{"formula": "TiTa5C3", "sg": "R3", "case": "Zr substituting for Ta (site 2 of 3), 1 in 20", "xc": "PBEsol", "ΔE_sub [eV]": 0.38}
{"formula": "HfZr2TiSe8", "sg": "P3m1", "case": "In substituting for Zr (site 1 of 2), 1 in 8", "xc": "PET-OMAD-S+D3(BJ) (machine-learned potential)", "ΔE_sub [eV]": 3.68}
{"formula": "ZnIrF6", "sg": "R-3", "case": "Fe substituting for Ir, 1 in 4", "xc": "r2SCAN", "ΔE_sub [eV]": -3.37}
{"formula": "Sc10Ga3As3", "sg": "P-62m", "case": "Zn substituting for Ga, 1 in 6", "xc": "PET-MAD-S 1.6 (machine-learned potential)", "ΔE_sub [eV]": 1.05}
{"formula": "Ba2Mg3Zn", "sg": "R-3m", "case": "In substituting for Mg, 1 in 12", "xc": "HSE06", "remark": "doubtful: it includes the strain energy of another functional's geometry", "ΔE_sub [eV]": -0.93}
{"formula": "Nb4BaO6", "sg": "Cmmm", "case": "carbon substituting for oxygen (4-fold site), 1 out of 18", "xc": "MACE-MPA-0 (machine-learned potential)", "ΔE_sub [eV]": 4.37}
{"formula": "ordered Ge1.75Si1.25C", "sg": "P1", "case": "phosphorus substituting for carbon (site 1 of 4), 1 out of 8", "xc": "r2SCAN", "ΔE_sub [eV]": -1.21}
{"formula": "Ga3NiRh2", "sg": "P4/mmm", "case": "aluminum substituting for gallium (14-fold site), 1 out of 12", "xc": "LDA", "remark": "doubtful: it includes the strain energy of another functional's geometry", "ΔE_sub [eV]": -0.68}
{"formula": "PtV2Si2", "sg": "P4/mbm", "case": "hafnium substituting for vanadium, 1 out of 12", "xc": "rMS-RPBEl", "remark": "doubtful: it includes the strain energy of another functional's geometry", "ΔE_sub [eV]": -0.77}
{"formula": "Sn3Ge4Se2Te5", "sg": "Cm", "case": "Ga substituting for Sn (site 2 of 3), 1 in 9", "xc": "HSE06", "remark": "doubtful: it includes the strain energy of another functional's geometry", "ΔE_sub [eV]": -0.05}
{"formula": "Zn5Sr", "sg": "P6/mmm", "case": "indium substituting for zinc (6-fold site), 1 out of 30", "xc": "HSE06", "remark": "doubtful: it includes the strain energy of another functional's geometry", "ΔE_sub [eV]": 0.13}
{"formula": "ordered Sr0.5Ca0.5Si2", "sg": "P-3m1", "case": "sodium substituting for calcium, 1 out of 4", "xc": "PBEsol", "ΔE_sub [eV]": 1.45}
{"formula": "GaPt6Cr", "sg": "P4/mmm", "case": "cadmium substituting for gallium, 1 out of 4", "xc": "BEEF-vdW", "remark": "doubtful: it includes the strain energy of another functional's geometry", "ΔE_sub [eV]": 0.82}
{"formula": "Nb2CSb", "sg": "R-3m", "case": "germanium substituting for antimony, 1 out of 13", "xc": "BLYP", "remark": "doubtful: it includes the strain energy of another functional's geometry", "ΔE_sub [eV]": 0.00}
{"formula": "Mo2CrCN2", "sg": "P-6m2", "case": "phosphorus substituting for nitrogen, 1 out of 8", "xc": "MACE-MPA-0 (machine-learned potential)", "ΔE_sub [eV]": 1.26}
{"formula": "ordered LaIn0.2Al0.8", "sg": "P4/mmm", "case": "lead substituting for aluminum (site 2 of 2), 1 out of 16", "xc": "PBEsol", "ΔE_sub [eV]": -0.37}
{"formula": "Bi4Ta2O11", "sg": "P-1", "case": "Hf substituting for Ta (site 1 of 2), 1 in 4", "xc": "r2SCAN", "remark": "doubtful: two programs disagree under PBEsol", "ΔE_sub [eV]": 0.41}
{"formula": "wurtz-kesterite ZnAg2SiS4", "case": "oxygen substituting for sulfur (site 2 of 4), 1 out of 16", "xc": "MACE-MPA-0 (machine-learned potential)", "ΔE_sub [eV]": -1.80}
{"formula": "AlTi3C", "sg": "R-3m", "case": "niobium substituting for aluminum, 1 out of 7", "xc": "r2SCAN+SOC", "ΔE_sub [eV]": 1.75}
{"formula": "TiAl3-type InPd3", "sg": "I4/mmm", "case": "lead substituting for palladium (site 2 of 2), 1 out of 24", "xc": "HSE06", "remark": "doubtful: it includes the strain energy of another functional's geometry", "ΔE_sub [eV]": 0.98}
{"formula": "ordered WS0.25Te1.75", "sg": "Cm", "case": "chlorine substituting for tellurium (site 2 of 7), 1 out of 14", "xc": "r2SCAN+rVV10", "ΔE_sub [eV]": 0.21}
{"formula": "D019 SnNi3", "case": "silver substituting for tin, 1 out of 6", "xc": "PBEsol", "ΔE_sub [eV]": 1.77}
{"formula": "Pb3S2Te", "sg": "C2/c", "case": "silver substituting for lead (site 1 of 2), 1 out of 18", "xc": "HSE06", "remark": "doubtful", "ΔE_sub [eV]": 1.34}
{"formula": "L12 Co3V", "case": "lead substituting for vanadium, 1 out of 8", "xc": "r2SCAN", "ΔE_sub [eV]": 3.22}